Computed values

HSE run on monoclinic HfO2, complex of an In-for-Hf substitution and a Sn-for-Hf substitution, charge 0, spin 1/2, about C1 symmetry, nucleus: Hf with 7 O at 2.04 to 2.22 Å, 2.22 Å from the atom with the most spin (remark: a lower, rearranged state exists) finished: atomic spin population (Voronoi partitioning) = -0.012 electrons, p-orbital spin population in the atom's PAW sphere = -0.001 electrons, integrated d spin density inside the atomic PAW sphere = -0.012 electrons